Computed values

Formula  Case  Method  Remark  Ru-N distance at the transition state (a bond that the reaction forms) [Å]  Ru-C distance at the transition state (a bond that the reaction breaks) [Å]  Lower bound on the transition state's imaginary frequency [cm-1]  Zero-point correction to the transition-state energy (relative to the separated reactants) [eV]
SiO2(101) (α-cristobalite, NH2 coverage 4.9 nm⁻²)  reaction Ru(tmm)(CO)3 → Ru(tmm)(CO)2* + CO (Ru(tmm)(CO)3 = tricarbonyl(trimethylenemethane)ruthenium), 1.63 nm² cell  r2SCAN+rVV10  the slab has a lower form; the surface is metastable, as it has a lower form  2.81  2.60  137  -0.03